Calculated properties

Crystal  Symmetry  Functional  Result
CaAl$_3$  Cmcm  r2SCAN  cell volume per atom 22.0 Å^3/atom
CaY$_2$Te$_4$  Pnma  HSE06  calculated E$_{gap}$ 2.14 eV